Relaxed structures from a DFT study of Ru(dmbd)(CO)2 adsorbed on Al/Ru-terminated RuAl(110)

They can include metastable forms and reference structures, such as a clean host or a free molecule. Learned potentials proposed many of the starting structures, and made any amorphous part.

A slab (Al56C8H10O2Ru57), relaxed in rev-vdW-DF2 with the first 56 atoms held:
133
Lattice="14.6617 0 0 -4.8872 12.0953 0 0 0 25" pbc="T T F"
Al 3.665 0 6
Al 10.996 0 6
Ru 1.222 0.864 6
Ru 8.553 0.864 6
Al 6.109 1.728 6
Al 13.44 1.728 6
Ru 3.665 2.592 6
Ru 10.996 2.592 6
Al 1.222 3.456 6
Al 8.553 3.456 6
Ru -1.222 4.32 6
Ru 6.109 4.32 6
Al 3.665 5.184 6
Al 10.996 5.184 6
Ru 1.222 6.048 6
Ru 8.553 6.048 6
Al -1.222 6.912 6
Al 6.109 6.912 6
Ru 3.665 7.776 6
Ru 10.996 7.776 6
Al 1.222 8.639 6
Al 8.553 8.639 6
Ru -1.222 9.503 6
Ru 6.109 9.503 6
Al -3.665 10.367 6
Al 3.665 10.367 6
Ru 1.222 11.231 6
Ru 8.553 11.231 6
Al 0 0 8.116
Al 7.331 0 8.116
Ru 4.887 0.864 8.116
Ru 12.218 0.864 8.116
Al 2.444 1.728 8.116
Al 9.774 1.728 8.116
Ru 0 2.592 8.116
Ru 7.331 2.592 8.116
Al 4.887 3.456 8.116
Al 12.218 3.456 8.116
Ru 2.444 4.32 8.116
Ru 9.774 4.32 8.116
Al 0 5.184 8.116
Al 7.331 5.184 8.116
Ru -2.444 6.048 8.116
Ru 4.887 6.048 8.116
Al 2.444 6.912 8.116
Al 9.774 6.912 8.116
Ru 0 7.776 8.116
Ru 7.331 7.776 8.116
Al -2.444 8.639 8.116
Al 4.887 8.639 8.116
Ru 2.444 9.503 8.116
Ru 9.774 9.503 8.116
Al 0 10.367 8.116
Al 7.331 10.367 8.116
Ru -2.444 11.231 8.116
Ru 4.887 11.231 8.116
Al 3.677 0.005 10.203
Al 10.992 0.001 10.218
Ru 1.232 0.861 10.212
Ru 8.554 0.863 10.232
Al 6.103 1.719 10.206
Al 13.453 1.734 10.194
Ru 3.656 2.595 10.204
Ru 11.005 2.591 10.213
Al 1.219 3.455 10.219
Al 8.562 3.465 10.19
Ru -1.226 4.324 10.209
Ru 6.103 4.322 10.213
Al 3.673 5.187 10.237
Al 10.985 5.186 10.207
Ru 1.214 6.035 10.199
Ru 8.538 6.065 10.211
Al -1.224 6.917 10.197
Al 6.084 6.89 10.232
Ru 3.668 7.761 10.208
Ru 10.998 7.787 10.215
Al 1.219 8.632 10.211
Ru -1.222 9.51 10.212
Ru 6.114 9.492 10.219
Al -3.672 10.36 10.228
Al 3.674 10.366 10.227
Ru 1.227 11.223 10.213
Ru 8.566 11.236 10.2
Al 8.567 8.646 10.258
Al 7.314 10.48 12.235
Al 7.327 0.018 12.349
Ru 4.885 0.859 12.307
Ru 12.267 0.94 12.28
Al 2.439 1.742 12.346
Al 9.788 1.718 12.343
Ru -0.011 2.582 12.301
Ru 7.337 2.631 12.274
Al 4.892 3.436 12.291
Al 12.207 3.506 12.348
Ru 2.441 4.327 12.309
Ru 9.75 4.296 12.303
Al 0.005 5.167 12.342
Al 7.319 5.229 12.29
Ru -2.431 6.068 12.29
Al 2.424 6.921 12.273
Al 9.789 6.873 12.303
Ru -0.024 7.756 12.298
Al 4.84 8.588 12.279
Al -2.454 8.662 12.349
Ru 2.405 9.503 12.296
Al -0.007 10.359 12.345
Ru -2.426 11.25 12.289
Al -4.87 12.078 12.335
Ru 7.366 7.811 12.403
Ru 9.772 9.492 12.416
Ru 4.887 11.258 12.501
Ru 4.857 5.991 12.604
C 7.918 8.935 13.979
Ru 6.028 9.359 14.295
C 4.978 11.357 14.368
O 8.994 9.208 14.534
C 4.105 5.429 14.606
C 5.289 6.207 14.84
H 3.086 8.056 14.799
H 4.172 4.365 14.857
H 3.126 5.847 14.85
H 6.512 4.413 14.955
H 7.461 5.912 15.06
C 6.505 5.444 15.343
C 5.166 7.599 15.37
O 4.993 11.478 15.55
C 3.774 8.135 15.659
H 3.801 9.189 15.973
C 6.231 8.213 16.097
H 7.182 7.703 16.238
H 6.475 5.393 16.447
H 3.329 7.565 16.496
H 5.985 8.935 16.883

A slab (Al56C8H10O2Ru57), relaxed in rev-vdW-DF2 with the first 56 atoms held:
133
Lattice="14.6617 0 0 -4.8872 12.0953 0 0 0 25" pbc="T T F"
Al 3.665 0 6
Al 10.996 0 6
Ru 1.222 0.864 6
Ru 8.553 0.864 6
Al 6.109 1.728 6
Al 13.44 1.728 6
Ru 3.665 2.592 6
Ru 10.996 2.592 6
Al 1.222 3.456 6
Al 8.553 3.456 6
Ru -1.222 4.32 6
Ru 6.109 4.32 6
Al 3.665 5.184 6
Al 10.996 5.184 6
Ru 1.222 6.048 6
Ru 8.553 6.048 6
Al -1.222 6.912 6
Al 6.109 6.912 6
Ru 3.665 7.776 6
Ru 10.996 7.776 6
Al 1.222 8.639 6
Al 8.553 8.639 6
Ru -1.222 9.503 6
Ru 6.109 9.503 6
Al -3.665 10.367 6
Al 3.665 10.367 6
Ru 1.222 11.231 6
Ru 8.553 11.231 6
Al 0 0 8.116
Al 7.331 0 8.116
Ru 4.887 0.864 8.116
Ru 12.218 0.864 8.116
Al 2.444 1.728 8.116
Al 9.774 1.728 8.116
Ru 0 2.592 8.116
Ru 7.331 2.592 8.116
Al 4.887 3.456 8.116
Al 12.218 3.456 8.116
Ru 2.444 4.32 8.116
Ru 9.774 4.32 8.116
Al 0 5.184 8.116
Al 7.331 5.184 8.116
Ru -2.444 6.048 8.116
Ru 4.887 6.048 8.116
Al 2.444 6.912 8.116
Al 9.774 6.912 8.116
Ru 0 7.776 8.116
Ru 7.331 7.776 8.116
Al -2.444 8.639 8.116
Al 4.887 8.639 8.116
Ru 2.444 9.503 8.116
Ru 9.774 9.503 8.116
Al 0 10.367 8.116
Al 7.331 10.367 8.116
Ru -2.444 11.231 8.116
Ru 4.887 11.231 8.116
Al 3.661 0.001 10.218
Al 11.008 0.005 10.203
Ru 1.223 0.863 10.232
Ru 8.563 0.861 10.212
Al 6.122 1.734 10.194
Al 13.434 1.719 10.206
Ru 3.674 2.591 10.213
Ru 10.987 2.595 10.204
Al 1.231 3.465 10.19
Al 8.55 3.455 10.219
Ru -1.228 4.321 10.213
Ru 6.105 4.325 10.209
Al 3.654 5.186 10.207
Al 11.004 5.187 10.238
Ru 8.546 6.035 10.199
Ru 1.208 6.066 10.211
Al -1.247 6.889 10.232
Al 6.107 6.917 10.197
Ru 3.668 7.787 10.215
Ru 10.999 7.76 10.208
Al 8.55 8.632 10.211
Ru -1.217 9.492 10.219
Ru 6.109 9.51 10.212
Al -3.657 10.366 10.227
Al 3.658 10.359 10.228
Ru 1.235 11.236 10.2
Ru 8.557 11.223 10.213
Al 1.236 8.646 10.258
Al -0.018 10.48 12.236
Al -0.004 0.017 12.349
Ru 4.936 0.94 12.28
Ru 12.216 0.86 12.307
Al 2.457 1.718 12.343
Al 9.77 1.741 12.346
Ru 0.006 2.631 12.273
Ru 7.319 2.581 12.302
Al 12.222 3.436 12.292
Al 4.876 3.506 12.348
Ru 2.419 4.296 12.303
Ru 9.771 4.327 12.308
Al -0.011 5.229 12.29
Al 7.335 5.167 12.342
Ru 4.9 6.068 12.29
Al 2.458 6.873 12.303
Al 9.756 6.919 12.274
Ru 7.307 7.756 12.298
Al -2.492 8.588 12.279
Al 4.877 8.662 12.349
Ru 9.735 9.502 12.296
Al 7.323 10.359 12.345
Ru 4.905 11.25 12.289
Al 2.461 12.078 12.335
Ru 0.035 7.812 12.403
Ru 2.442 9.492 12.417
Ru -2.445 11.257 12.501
Ru 12.192 5.99 12.608
C 0.583 8.933 13.981
Ru -1.306 9.356 14.296
C -2.362 11.351 14.369
O 1.659 9.21 14.534
C 11.461 5.412 14.613
C -2.027 6.206 14.845
H 10.412 8.028 14.801
H 11.544 4.349 14.863
H 10.476 5.814 14.86
H -0.78 4.428 14.953
H 0.148 5.94 15.058
C -0.8 5.457 15.343
C -2.166 7.596 15.374
O -2.353 11.467 15.552
C 11.099 8.118 15.661
H -3.548 9.173 15.971
C -1.107 8.22 16.103
H -0.154 7.716 16.252
H -0.826 5.403 16.447
H 10.661 7.546 16.5
H -1.363 8.943 16.885

A slab (Al56C8H10O2Ru57), relaxed in rev-vdW-DF2 with the first 56 atoms held:
133
Lattice="14.6617 0 0 -4.8872 12.0953 0 0 0 25" pbc="T T F"
Al 3.665 0 6
Al 10.996 0 6
Ru 1.222 0.864 6
Ru 8.553 0.864 6
Al 6.109 1.728 6
Al 13.44 1.728 6
Ru 3.665 2.592 6
Ru 10.996 2.592 6
Al 1.222 3.456 6
Al 8.553 3.456 6
Ru -1.222 4.32 6
Ru 6.109 4.32 6
Al 3.665 5.184 6
Al 10.996 5.184 6
Ru 1.222 6.048 6
Ru 8.553 6.048 6
Al -1.222 6.912 6
Al 6.109 6.912 6
Ru 3.665 7.776 6
Ru 10.996 7.776 6
Al 1.222 8.639 6
Al 8.553 8.639 6
Ru -1.222 9.503 6
Ru 6.109 9.503 6
Al -3.665 10.367 6
Al 3.665 10.367 6
Ru 1.222 11.231 6
Ru 8.553 11.231 6
Al 0 0 8.116
Al 7.331 0 8.116
Ru 4.887 0.864 8.116
Ru 12.218 0.864 8.116
Al 2.444 1.728 8.116
Al 9.774 1.728 8.116
Ru 0 2.592 8.116
Ru 7.331 2.592 8.116
Al 4.887 3.456 8.116
Al 12.218 3.456 8.116
Ru 2.444 4.32 8.116
Ru 9.774 4.32 8.116
Al 0 5.184 8.116
Al 7.331 5.184 8.116
Ru -2.444 6.048 8.116
Ru 4.887 6.048 8.116
Al 2.444 6.912 8.116
Al 9.774 6.912 8.116
Ru 0 7.776 8.116
Ru 7.331 7.776 8.116
Al -2.444 8.639 8.116
Al 4.887 8.639 8.116
Ru 2.444 9.503 8.116
Ru 9.774 9.503 8.116
Al 0 10.367 8.116
Al 7.331 10.367 8.116
Ru -2.444 11.231 8.116
Ru 4.887 11.231 8.116
Al 11.003 0 10.196
Ru 1.215 0.86 10.202
Ru 8.557 0.865 10.214
Al 6.126 1.732 10.241
Al 13.438 1.725 10.216
Ru 3.655 2.586 10.194
Ru 10.998 2.6 10.204
Al 1.231 3.458 10.231
Ru -1.218 4.313 10.204
Al 3.667 5.184 10.235
Al 11.003 5.19 10.194
Ru 1.229 6.031 10.217
Ru 8.559 6.059 10.2
Al -1.214 6.902 10.2
Al 6.107 6.912 10.233
Ru 3.674 7.764 10.217
Ru 11.003 7.78 10.202
Al 1.227 8.634 10.204
Al 8.551 8.635 10.226
Ru -1.225 9.495 10.205
Ru 6.121 9.497 10.213
Al -3.665 10.365 10.207
Al 3.662 10.36 10.198
Ru 1.209 11.229 10.204
Ru 8.559 11.23 10.207
Al -1.232 12.088 10.204
Al 8.541 3.441 10.256
Ru 6.111 4.326 10.256
Al 4.849 3.32 12.24
Al 7.342 0.016 12.284
Al 14.642 0.014 12.342
Ru 4.872 0.777 12.302
Ru 12.193 0.853 12.304
Al 2.442 1.726 12.309
Al 9.763 1.753 12.309
Ru 0.012 2.583 12.302
Al 12.271 3.43 12.339
Ru 9.885 4.332 12.297
Al -0.003 5.175 12.341
Al 7.492 5.168 12.265
Ru -2.441 6.042 12.297
Al 9.775 6.941 12.315
Al 2.423 6.978 12.304
Ru -0.017 7.761 12.292
Al -2.45 8.633 12.337
Al 4.829 8.678 12.299
Ru 9.784 9.522 12.298
Ru 2.413 9.55 12.301
Al -0.033 10.325 12.344
Al 7.339 10.367 12.341
Ru -2.469 11.226 12.303
Ru 4.901 11.239 12.281
Ru 2.467 4.355 12.406
Ru 7.286 7.776 12.392
Ru 7.297 2.614 12.507
Ru 4.854 6.103 12.522
C 4.052 4.732 13.924
C 6.419 6.426 13.888
H 7.519 1.749 14.306
Ru 6.03 4.447 14.272
H 5.309 0.921 14.626
O 3.011 4.576 14.582
O 6.837 7.39 14.555
C 7.297 2.722 14.854
H 8.202 3.108 15.327
C 5.117 1.523 15.543
H 4.06 1.82 15.54
C 6.057 2.694 15.609
H 7.762 4.803 16.279
C 6.68 4.944 16.325
H 5.279 0.849 16.403
C 5.77 3.852 16.413
H 3.649 3.485 16.766
H 6.37 5.897 16.756
C 4.516 3.966 17.231
H 4.268 5.021 17.41
H 4.688 3.49 18.211

A slab (Al56C8H10O2Ru57), relaxed in rev-vdW-DF2 with the first 56 atoms held:
133
Lattice="14.6617 0 0 -4.8872 12.0953 0 0 0 25" pbc="T T F"
Al 3.665 0 6
Al 10.996 0 6
Ru 1.222 0.864 6
Ru 8.553 0.864 6
Al 6.109 1.728 6
Al 13.44 1.728 6
Ru 3.665 2.592 6
Ru 10.996 2.592 6
Al 1.222 3.456 6
Al 8.553 3.456 6
Ru -1.222 4.32 6
Ru 6.109 4.32 6
Al 3.665 5.184 6
Al 10.996 5.184 6
Ru 1.222 6.048 6
Ru 8.553 6.048 6
Al -1.222 6.912 6
Al 6.109 6.912 6
Ru 3.665 7.776 6
Ru 10.996 7.776 6
Al 1.222 8.639 6
Al 8.553 8.639 6
Ru -1.222 9.503 6
Ru 6.109 9.503 6
Al -3.665 10.367 6
Al 3.665 10.367 6
Ru 1.222 11.231 6
Ru 8.553 11.231 6
Al 0 0 8.116
Al 7.331 0 8.116
Ru 4.887 0.864 8.116
Ru 12.218 0.864 8.116
Al 2.444 1.728 8.116
Al 9.774 1.728 8.116
Ru 0 2.592 8.116
Ru 7.331 2.592 8.116
Al 4.887 3.456 8.116
Al 12.218 3.456 8.116
Ru 2.444 4.32 8.116
Ru 9.774 4.32 8.116
Al 0 5.184 8.116
Al 7.331 5.184 8.116
Ru -2.444 6.048 8.116
Ru 4.887 6.048 8.116
Al 2.444 6.912 8.116
Al 9.774 6.912 8.116
Ru 0 7.776 8.116
Ru 7.331 7.776 8.116
Al -2.444 8.639 8.116
Al 4.887 8.639 8.116
Ru 2.444 9.503 8.116
Ru 9.774 9.503 8.116
Al 0 10.367 8.116
Al 7.331 10.367 8.116
Ru -2.444 11.231 8.116
Ru 4.887 11.231 8.116
Al 3.674 0.009 10.19
Al 10.991 0 10.228
Ru 8.558 0.844 10.215
Ru 1.225 0.867 10.208
Al 6.118 1.721 10.199
Al 13.442 1.736 10.236
Ru 3.673 2.594 10.205
Ru 11.004 2.578 10.215
Al 1.22 3.445 10.233
Al 8.556 3.452 10.205
Ru -1.209 4.313 10.211
Ru 6.108 4.317 10.208
Al 3.665 5.179 10.208
Al 10.99 5.172 10.196
Ru 1.228 6.042 10.208
Ru 8.54 6.053 10.213
Al -1.208 6.912 10.19
Al 6.098 6.91 10.199
Ru 3.658 7.77 10.205
Ru 11.008 7.763 10.218
Al 1.218 8.634 10.216
Al 8.584 8.655 10.247
Ru -1.221 9.514 10.204
Ru 6.111 9.502 10.208
Al -3.689 10.345 10.247
Al 3.676 10.363 10.228
Ru 1.223 11.223 10.209
Ru 8.54 11.249 10.235
Ru 4.894 0.859 12.295
Al 2.443 1.751 12.32
Al 9.734 1.796 12.3
Ru 7.307 2.58 12.294
Al 4.882 3.453 12.341
Al 12.169 3.5 12.3
Ru 2.461 4.331 12.303
Ru 9.749 4.368 12.302
Al 0.02 5.156 12.341
Ru -2.41 6.04 12.271
Ru 4.867 6.046 12.299
Al 2.428 6.917 12.345
Al 9.793 6.921 12.315
Ru -0.025 7.749 12.304
Ru 7.316 7.702 12.294
Al 4.886 8.643 12.308
Al -2.44 8.663 12.302
Ru 2.448 9.49 12.3
Al 0.04 10.337 12.349
Al 7.373 10.252 12.26
Ru -2.35 11.247 12.283
Al -4.778 12.009 12.254
Al 2.445 12.083 12.343
Ru -0.033 2.563 12.398
Al 7.306 5.146 12.355
Ru 4.924 11.258 12.397
Ru 12.161 0.948 12.528
Ru 9.799 9.455 12.504
C 13.617 1.297 13.9
C 6.444 11.65 13.908
Ru 8.361 11.39 14.315
H 7.553 8.095 14.518
C 10.26 8.577 14.523
O -0.468 2.114 14.627
O 5.391 11.466 14.554
H -3.328 8.46 14.728
H 9.757 7.626 14.752
H -3.044 10.698 15.149
C 9.689 9.721 15.217
C 7.438 8.536 15.542
H -4.336 11.845 15.534
H 6.386 8.826 15.669
C -4 10.797 15.684
C 8.355 9.709 15.757
H 7.665 7.725 16.255
C 7.873 10.896 16.383
H 6.822 10.931 16.672
H -3.838 10.701 16.773
H 8.535 11.536 16.971
